lanthanum hafnium arsenide (LaHfAs) (No. 129) was studied in PET-MAD-S 1.6 (machine-learned potential), where its elastic constant C44 equals 33.90 GPa, its Poisson's ratio (Hill average) equals 0.283, its longitudinal speed of sound in a polycrystal equals 3.525 km/s, its transverse speed of sound in a polycrystal equals 1.938 km/s and its elastic Debye temperature equals 222.1 K.
ordered ZnS0.4Te0.6 (No. 160) was studied in PET-OMat-S (machine-learned potential), where its elastic constant C44 equals 20.20 GPa, its Poisson's ratio (Hill average) equals 0.294, its longitudinal speed of sound in a polycrystal equals 4.023 km/s, its transverse speed of sound in a polycrystal equals 2.172 km/s and its elastic Debye temperature equals 244.4 K.
BAl4As4Sb (No. 119) was studied in PET-MAD-S 1.6 (machine-learned potential), where its elastic constant C44 equals 55.42 GPa, its Poisson's ratio (Hill average) equals 0.248, its Vickers hardness (empirical estimate) equals 6.510 GPa, its longitudinal speed of sound in a polycrystal equals 5.638 km/s, its transverse speed of sound in a polycrystal equals 3.264 km/s and its elastic Debye temperature equals 384.0 K.
Within MACE-MPA-0 (machine-learned potential), CoAgCu3 (R3m) is found to have an elastic constant C44 of 39.29 GPa, a Poisson's ratio (Hill average) of 0.337, a longitudinal speed of sound in a polycrystal of 4.607 km/s, a transverse speed of sound in a polycrystal of 2.285 km/s and an elastic Debye temperature of 323.3 K.
Sc2Cu3In2 intermetallic (No. 166) was studied in MACE-MPA-0 (machine-learned potential), where its elastic constant C44 equals 17.48 GPa, its Poisson's ratio (Hill average) equals 0.361, its longitudinal speed of sound in a polycrystal equals 3.827 km/s, its transverse speed of sound in a polycrystal equals 1.782 km/s and its elastic Debye temperature equals 225.8 K.
Within SevenNet-0 (machine-learned potential), Zr2TiVN4 (I4/mmm) (remark: not the ground state) is found to have an elastic constant C44 of 58.27 GPa, a Poisson's ratio (Hill average) of 0.352, a longitudinal speed of sound in a polycrystal of 8.067 km/s, a transverse speed of sound in a polycrystal of 3.859 km/s and an elastic Debye temperature of 582.0 K.
Within GGA-PBEsol, zirconium nickel phosphide (ZrNi2P2) (No. 164) is found to have an elastic constant C44 of 78.21 GPa, a Poisson's ratio (Hill average) of 0.312, a longitudinal speed of sound in a polycrystal of 6.565 km/s, a transverse speed of sound in a polycrystal of 3.433 km/s and an elastic Debye temperature of 473.9 K.
Within GGA-PBEsol, Pb2SnS2Te (P-3m1) is found to have an elastic constant C44 of 49.54 GPa, a Poisson's ratio (Hill average) of 0.261, a longitudinal speed of sound in a polycrystal of 3.602 km/s, a transverse speed of sound in a polycrystal of 2.049 km/s and an elastic Debye temperature of 225.3 K.
Within HSE, RuCuAl2 (Fm-3m) is found to have an elastic constant C44 of 112.3 GPa and a Poisson's ratio (Hill average) of 0.353.
CaTlSbBr6 (No. 149) was studied in PET-OMAD-S (machine-learned potential), where its elastic constant C44 equals 6.39 GPa, its highest zone-centre vibration of the computed cell equals 202.3 cm⁻¹, its Poisson's ratio (Hill average) equals 0.350, its longitudinal speed of sound in a polycrystal equals 2.212 km/s, its transverse speed of sound in a polycrystal equals 1.063 km/s and its elastic Debye temperature equals 107.8 K.
CsIrS2 (R3m) was studied in PET-OMAD-S (machine-learned potential), where its elastic constant C44 equals 31.85 GPa, its Poisson's ratio (Hill average) equals 0.267, its longitudinal speed of sound in a polycrystal equals 4.179 km/s, its transverse speed of sound in a polycrystal equals 2.356 km/s and its elastic Debye temperature equals 279.5 K.
K2SCl4 (No. 139) was studied in SevenNet-l3i5 (machine-learned potential), where its elastic constant C44 equals 3.97 GPa, its Poisson's ratio (Hill average) equals 0.268, its longitudinal speed of sound in a polycrystal equals 2.962 km/s, its transverse speed of sound in a polycrystal equals 1.668 km/s and its elastic Debye temperature equals 176.8 K.
Within GGA-PBEsol, Li9NTe3 (No. 221) is found to have an elastic constant C44 of 31.15 GPa, a Poisson's ratio (Hill average) of 0.198, a longitudinal speed of sound in a polycrystal of 4.591 km/s, a transverse speed of sound in a polycrystal of 2.816 km/s and an elastic Debye temperature of 360.9 K.
Ti2PtCuIn2 intermetallic (No. 187) was studied in MACE-MPA-0 (machine-learned potential), where its elastic constant C44 equals 25.13 GPa, its Poisson's ratio (Hill average) equals 0.354, its longitudinal speed of sound in a polycrystal equals 4.116 km/s, its transverse speed of sound in a polycrystal equals 1.957 km/s and its elastic Debye temperature equals 254.1 K.
Within GFN1-xTB (tight binding), Ga4BP5 (No. 82) is found to have an elastic constant C44 of 54.75 GPa, a Poisson's ratio (Hill average) of 0.254, a Vickers hardness (empirical estimate) of 6.712 GPa, a longitudinal speed of sound in a polycrystal of 6.054 km/s, a transverse speed of sound in a polycrystal of 3.479 km/s and an elastic Debye temperature of 423.1 K.
HfRh2Zn intermetallic (No. 123) was studied in PET-MAD-S 1.6 (machine-learned potential), where its elastic constant C44 equals 89.70 GPa, its Poisson's ratio (Hill average) equals 0.313, its longitudinal speed of sound in a polycrystal equals 4.910 km/s, its transverse speed of sound in a polycrystal equals 2.561 km/s and its elastic Debye temperature equals 345.8 K.
V2Ag3Zn (P4/mmm) was studied in PET-OMAD-S (machine-learned potential) (remark: not the ground state), where its elastic constant C44 equals 74.81 GPa, its Poisson's ratio (Hill average) equals 0.386, its longitudinal speed of sound in a polycrystal equals 4.540 km/s, its transverse speed of sound in a polycrystal equals 1.955 km/s and its elastic Debye temperature equals 267.6 K.
SnGeSeTe (No. 160) was studied in PET-OMAD-S (machine-learned potential), where its elastic constant C44 equals 32.81 GPa, its Poisson's ratio (Hill average) equals 0.247, its longitudinal speed of sound in a polycrystal equals 3.373 km/s, its transverse speed of sound in a polycrystal equals 1.955 km/s and its elastic Debye temperature equals 217.1 K.
CaPdSiN (No. 129) was studied in PET-OMAD-S (machine-learned potential), where its elastic constant C44 equals 59.22 GPa, its Poisson's ratio (Hill average) equals 0.294, its longitudinal speed of sound in a polycrystal equals 6.121 km/s, its transverse speed of sound in a polycrystal equals 3.308 km/s and its elastic Debye temperature equals 440.5 K.
PrSeF (No. 129) was studied in SevenNet-l3i5 (machine-learned potential), where its elastic constant C44 equals 38.06 GPa, its Poisson's ratio (Hill average) equals 0.315, its longitudinal speed of sound in a polycrystal equals 4.661 km/s, its transverse speed of sound in a polycrystal equals 2.421 km/s and its elastic Debye temperature equals 295.9 K.
Within MACE-MPA-0 (machine-learned potential), TiNi5Al4 intermetallic (No. 123) is found to have an elastic constant C44 of 101.3 GPa, a Poisson's ratio (Hill average) of 0.344, a longitudinal speed of sound in a polycrystal of 6.284 km/s, a transverse speed of sound in a polycrystal of 3.066 km/s and an elastic Debye temperature of 443.8 K.
Within PET-OMAD-S (machine-learned potential), CuAuCdSnTe4 (I-4) is found to have an elastic constant C44 of 19.93 GPa, a Poisson's ratio (Hill average) of 0.364, a longitudinal speed of sound in a polycrystal of 3.169 km/s, a transverse speed of sound in a polycrystal of 1.465 km/s and an elastic Debye temperature of 156.4 K.
yttrium manganese oxide (YMn2O6) (No. 162) was studied in SevenNet-0 (machine-learned potential), where its elastic constant C44 equals 58.84 GPa, its Poisson's ratio (Hill average) equals 0.315, its longitudinal speed of sound in a polycrystal equals 6.769 km/s, its transverse speed of sound in a polycrystal equals 3.522 km/s and its elastic Debye temperature equals 515.8 K.
Within MACE-MPA-0 (machine-learned potential), HfScAg8 intermetallic (No. 83) is found to have an elastic constant C44 of 46.75 GPa, a Poisson's ratio (Hill average) of 0.354, a longitudinal speed of sound in a polycrystal of 3.732 km/s, a transverse speed of sound in a polycrystal of 1.774 km/s and an elastic Debye temperature of 225.7 K.